defect chalcopyrite magnesium gallium selenide by r²SCAN+rVV10 shifted to the HSE06 gap → photon energy hν at the 1 per micron onset of direct absorption 3.00 eV, computed onset energy in excess of the band gap Eg 0.03 eV, photon energy hν at the 10 per micron onset of direct absorption 3.73 eV, direct contribution to the absorption coefficient at 589 nm 0.00 per μm, limiting efficiency of a 0.5-micrometre-thick solar cell based on the direct absorption spectrum 4.5 %
FNa2O2Rh in No. 164 by r²SCAN shifted to the HSE06 gap → photon energy hν at the 1 per micron onset of direct absorption 3.49 eV, computed onset energy in excess of the band gap Eg 0.16 eV, photon energy hν at the 10 per micron onset of direct absorption 3.87 eV, direct contribution to the absorption coefficient at 589 nm 0.00 per μm, limiting efficiency of a 0.5-micrometre-thick solar cell based on the direct absorption spectrum 1.2 %
Ca2F6Sr in No. 139 by r²SCAN shifted to the HSE06 gap → photon energy hν at the 1 per micron onset of direct absorption 9.35 eV, computed onset energy in excess of the band gap Eg 0.19 eV, photon energy hν at the 10 per micron onset of direct absorption 9.81 eV, direct contribution to the absorption coefficient at 589 nm 0.00 per μm, limiting efficiency of a 0.5-micrometre-thick solar cell based on the direct absorption spectrum 0.0 %
Nb9O25V in No. 82 by r²SCAN shifted to the HSE06 gap → photon energy hν at the 1 per micron onset of direct absorption 4.11 eV, computed onset energy in excess of the band gap Eg 0.60 eV, photon energy hν at the 10 per micron onset of direct absorption 4.36 eV, direct contribution to the absorption coefficient at 589 nm 0.00 per μm, limiting efficiency of a 0.5-micrometre-thick solar cell based on the direct absorption spectrum 0.1 %